{"formula": "monoclinic PuYbSi₂O₇", "sg": "C2", "xc": "r²SCAN+U", "5f orbital population per Pu atom (occupied states)": 5.1, "centre of gravity of the occupied Pu 5f states with respect to the top of the valence band [eV]": -1.42, "3p orbital population per Si atom (occupied states)": 0.9, "centre of gravity of the occupied Si 3p states with respect to the top of the valence band [eV]": -6.39, "2p orbital population per O atom (occupied states)": 5.0, "centre of gravity of the occupied O 2p states with respect to the top of the valence band [eV]": -4.73}